- Si3CGe2 (P3m1): AM05 (remark: doubtful: it includes the strain energy of another functional's geometry) formation enthalpy 0.34 eV/atom
- CuNaSe (P4/nmm): PBE+D4 (remark: doubtful: it includes the strain energy of another functional's geometry) formation enthalpy -0.50 eV/atom